RPBE//rev-vdW-DF2 run on reaction Ru(acac)2(CO)2(g) + 1/2 Si2H6(g) → Ru(s) + SiH3OC(CH3)(CHC(CH3)(O))(g) + 7/2 CHCOH(g) + 1/4 O2(g), acac: acetylacetonate (remark: this method missed its lab check, putting depositions too far uphill) finished: reaction energy (electronic) = 10.60 eV, ΔG_rxn (200 °C, each gas at 1 bar) = 7.49 eV, ΔG_rxn (300 °C, each gas at 1 bar) = 6.90 eV, ΔG_rxn (400 °C, each gas at 1 bar) = 6.32 eV
HSE06 on r²SCAN geometries run on amorphous In-Ga-Zn oxide (In:Ga:Zn = 1:4:1), In atom (neighbours O at 2.11, 2.13, 2.16, 2.23, 2.24 and 2.27 Å; nearest metal Ga at 3.03 Å; 5.25 Å from the defect) at an O vacancy (charge +1; the missing O was bonded to 2 Ga and 1 Zn; nearest metals Ga at 1.7 Å, Ga at 2.5 Å, Zn at 2.6 Å, Ga at 2.9 Å and Ga at 3.5 Å) (remark: a learned potential made the glass; it may ionize in a larger cell; this form is never the stable one in HSE06) finished: spin-up minus spin-down s-electron count in the atomic PAW sphere = 0.003 electrons, atomic p spin population (PAW sphere) = 0.001 electrons, on-site d spin population (PAW sphere) = 0.000 electrons